DFT results

Nb2AsP (Imm2), (010) surface, 5.1 Å film; WC; density of states within about 0.2 eV of the Fermi energy 0.915 states/eV per atom
hexagonal PtAg (P-6m2), (11-20) face, 4.2 Å thick; DFT-PBE; density of states within about 0.2 eV of the Fermi energy 1.065 states/eV per atom
Fe2Ni3, (100) surface slab, slab thickness ca. 7 Å, Miller indices {211} referred to the underlying cubic lattice; DFT-PBEsol; density of states within about 0.2 eV of the Fermi energy 1.135 states/eV per atom; spin polarization near the Fermi level -70.71 %; largest atomic spin magnetic moment 2.835 Bohr magnetons
InBNSb (R3m), (11-20) surface, 7.2 Å film; DFT-r2SCAN; density of states within about 0.2 eV of the Fermi energy 0.213 states/eV per atom
B2 ScAg (Pm-3m); PW91; density of states within about 0.2 eV of the Fermi energy 0.843 states/eV per atom; mean Fermi velocity ⟨vF⟩ 4.312 10⁵ m/s
Nb, (111) surface slab, thickness t ≈ 8 Å; DFT-r2SCAN; density of states within about 0.2 eV of the Fermi energy 1.256 states/eV per atom
cubic TaNb3 (Fm-3m), (110) face, 11.6 Å thick; WC (remark: doubtful); density of states within about 0.2 eV of the Fermi energy 1.325 states/eV per atom
CoZnTe2 (P-3m1), (10-10) surface, 7.3 Å film; DFT-PBEsol; density of states within about 0.2 eV of the Fermi energy 0.556 states/eV per atom
WC-type MoC, (11-20) face, 8.8 Å thick; DFT-PBEsol; density of states within about 0.2 eV of the Fermi energy 0.472 states/eV per atom
6R-CaSi2 (R-3m), (11-20) surface, 7.7 Å film; RPBE; density of states within about 0.2 eV of the Fermi energy 0.303 states/eV per atom
IrTe2, (100) surface slab, roughly 10 Å in thickness, outermost Te sites occupied by S; DFT-PBEsol; density of states within about 0.2 eV of the Fermi energy 0.660 states/eV per atom
hexagonal HfZr (P-6m2); DFT-PBE; density of states within about 0.2 eV of the Fermi energy 0.906 states/eV per atom; mean Fermi velocity ⟨vF⟩ 3.164 10⁵ m/s
NaTl-type LiZn (Fd-3m); DFT-PBE; density of states within about 0.2 eV of the Fermi energy 0.316 states/eV per atom; mean Fermi velocity ⟨vF⟩ 9.954 10⁵ m/s
orthorhombic Ta2VC3 (Immm), (001) face, 13.8 Å thick; DFT-PBE; density of states within about 0.2 eV of the Fermi energy 0.586 states/eV per atom
monoclinic PdNiSi2 (P21/m), (010) face, 6.8 Å thick; DFT-PBE; density of states within about 0.2 eV of the Fermi energy 0.401 states/eV per atom
rock salt LuBi (Fm-3m); revPBE+D3(BJ); density of states within about 0.2 eV of the Fermi energy 0.141 states/eV per atom